Calculated properties

single adsorbed cobalt atom on (100)-oriented copper strained 1.5% in biaxial tension by r2SCAN+rVV10 → energy change on exchange with a surface atom -0.211 eV